DFT results

| formula | space group | case | method | remark | result |
|---|---|---|---|---|---|
| Ba5InAl5 | P-6m2 | neutral C interstitial, 33-atom cell, μ_i = μ_i(pure element) | PET-OMat-S (machine-learned potential) | - | formation energy 1.50 eV |
| RaB2PbO6 | R-3 | neutral Cu interstitial, calculated in a cell of 30 atoms | HSE06 | - | computed ε(lowest unoccupied) − ε(highest occupied) 0.000 eV |
| VCo2Si3 | R3m | Ir atom occupying a Co lattice site (next to 5 Si and 3 V), 1-in-8 replacement | r2SCAN | - | unit cell dimension a 3.797 Å; lattice parameter c 19.00 Å; average distance from the dopant site to its 8 nearest neighbors 2.433 Å; volumetric strain based on volume per atom 2.572 % |
| CaNiCN | P4/nmm | B substituting for N, 1 in 8 | PBEsol+U | - | average DOS within approximately ±0.4 eV of the Fermi level 0.323 states/eV per atom |
| In2MnTeO8 | Cmmm | Cd atom occupying an In lattice site, 1-in-4 replacement | BEEF-vdW | - | substitution energy E_sub 2.44 eV |
| CsVP2S7 | C2 | neutral S-on-P antisite, 33-atom cell, μ_i = μ_i(pure element) | PBEsol | - | formation energy 1.93 eV |
| Au5CuBi | P4/mmm | Ni atom occupying a Cu lattice site, 1-in-4 replacement | vdW-DF2 | - | average DOS within approximately ±0.4 eV of the Fermi level 0.411 states/eV per atom |
| Pt2Pd7 | P-62m | neutral Pd-on-Pt antisite, supercell of 27 atoms, under palladium-rich conditions | r2SCAN | - | formation energy 0.27 eV |
| BaCa2Au2(0 1 0) surface | Cmc2_1 | 14.6 Å slab | r²SCAN+SOC | - | work function Φ 2.69 eV |
| ordered AlP0.5As0.5 | R-3m | - | r2SCAN | - | unit cell dimension a 3.626 Å; lattice parameter c 36.07 Å; ρ_calc 3.878 g/cm3; avg. NN distance r_NN 2.553 Å; closest atom–atom distance 2.516 Å |
| Ba2P | Cmce | - | HSE06 | - | average DOS within approximately ±0.4 eV of the Fermi level 0.433 states/eV per atom |
| Mg7BiTe8 | Cm | near pair | PBE0 | - | computed largest eigenvalue gap in the neighborhood of the Fermi level 1.982 eV; computed ε(lowest unoccupied) − ε(highest occupied) 1.982 eV |
| TaFeCo4 | F-43m | - | PBEsol+DMFT | - | largest persistent d-electron local moment in the paramagnet 2.430 Bohr magnetons; largest instantaneous d-shell magnetic moment 2.688 Bohr magnetons |
| Sr2Ca2Mg | I4/mmm | - | PBEsol | - | unit cell dimension a 4.154 Å; lattice parameter c 23.61 Å; ρ_calc 2.280 g/cm3; avg. NN distance r_NN 3.654 Å; closest atom–atom distance 3.561 Å |
| aluminum orthoniobate | P2/c | neutral vacant Al site, calculated in a cell of 48 atoms | r2SCAN | - | mean outward NN displacement Δr around the defect 0.148 Å; largest displacement magnitude among host-lattice atoms 0.262 Å |
| Rb2SeCl6 | Fm-3m | S atom occupying a Se lattice site, 1-in-4 replacement | r²SCAN+D3(BJ) | doubtful: it includes the strain energy of another functional's geometry | substitution energy E_sub 1.05 eV |
| TiPtAuCu(1 0 0) surface | I-4m2 | 11.7 Å slab | r2SCAN | - | work function Φ 4.92 eV |
| KRuO3(10-11) surface | R-3m | 4.5 Å slab | r2SCAN | - | avg. NN distance r_NN 2.022 Å; separation of the film's two opposite outermost atomic planes 4.008 Å; closest atom–atom distance 1.747 Å |
| MgNiSi | I4/mmm | neutral Ni vacancy, 30-atom cell | r2SCAN | - | average DOS within approximately ±0.4 eV of the Fermi level 0.434 states/eV per atom |
| BaAu2ZnIn(1 0 0) surface | I-4m2 | 9.0 Å slab | r2SCAN | - | average DOS within approximately ±0.2 eV of the Fermi level 0.459 states/eV per atom |
| Ir4Al(1 0 1) surface | I4/m | 9.7 Å slab | r²SCAN+SOC | - | average DOS within approximately ±0.2 eV of the Fermi level 0.840 states/eV per atom |
| Cd5S4Se | I-4 | (100) surface, 13.9 Å film | LDA | doubtful: it includes the strain energy of another functional's geometry | surface formation energy 0.86 J/m^2 |
| Fe2NiAs(1 1 0) surface | I-4 | 12.9 Å slab | PBEsol | - | work function Φ 4.61 eV |
| Nb3TiC2Ge2 | P3m1 | - | SevenNet-l3i5 (machine-learned potential) | - | bulk modulus K 156 GPa |
| Nb3Te | Pm-3n | Cd atom occupying a Nb lattice site, 1-in-24 replacement | r2SCAN | - | average DOS within approximately ±0.4 eV of the Fermi level 0.571 states/eV per atom |
| SrPtZn | P-6m2 | - | PBEsol | without LO-TO splitting | highest optical phonon frequency at Γ 202 cm⁻¹ |
| RbCuC2 | P4/mmm | - | HSE06 | - | computed minimum vertical band gap 3.306 eV |
| CaNiAl(0 1 0) surface | Pbcm | 11.2 Å slab | PBEsol | - | average DOS within approximately ±0.2 eV of the Fermi level 0.582 states/eV per atom |
| Tl2TiFCl4 | P4/mmm | neutral vacant F site, 32-atom cell, μ_i = μ_i(pure element) | SevenNet-0 (machine-learned potential) | - | formation energy 5.33 eV |
| ScCr2AlO6 | R3 | neutral Sc vacancy, 40-atom cell | r2SCAN | - | net μ_spin per cell 21 Bohr magnetons; highest spin magnetic moment among all atomic sites 2.591 Bohr magnetons |
| CaCl2 | - | (101) film, about 14 Å thick, with Br for the outermost Cl | HISS | - | electron affinity (EA) 1.95 eV |
| KTlO2(11-20) surface | R-3m | 8.6 Å slab | LDA | - | ionization energy 4.86 eV |